{"compound": "CuAl", "space_group": "C2/m", "system": "stoichiometric crystal, cell with β = 125°", "method": "RPBE + transition-state theory with r²SCAN vibrations", "remark": "the same calculation in r2SCAN missed its lab check on diffusion in compounds; leaves out a mechanism that could be faster; a lower path may exist", "Arrhenius activation energy at 300 °C of the net-transport (not tracer) diffusivity of Cu (along b) [eV]": 1.50, "log10 of the net-transport (not tracer) diffusivity of Cu in cm²/s at 100 °C (along b)": -21.6, "log10 of the net-transport (not tracer) diffusivity of Cu in cm²/s at 300 °C (along b)": -14.5, "log10 of the net-transport (not tracer) diffusivity of Cu in cm²/s at 400 °C (along b)": -12.5}
{"compound": "CuAl2", "space_group": "I4/mcm", "system": "stoichiometric crystal", "method": "r²SCAN + transition-state theory with r²SCAN vibrations", "remark": "this method missed its lab check on diffusion in compounds; a lower path may exist", "Arrhenius activation energy at 300 °C of the net-transport (not tracer) diffusivity of Cu (along c) [eV]": 1.72, "log10 of the net-transport (not tracer) diffusivity of Cu in cm²/s at 100 °C (along c)": -23.5, "log10 of the net-transport (not tracer) diffusivity of Cu in cm²/s at 300 °C (along c)": -15.4, "log10 of the net-transport (not tracer) diffusivity of Cu in cm²/s at 400 °C (along c)": -13.2, "prefactor of the net-transport (not tracer) diffusivity of Cu (along c) [cm²/s]": 0.5, "activation volume of the net-transport (not tracer) diffusivity of Cu (along c) [atomic volumes]": 0.43}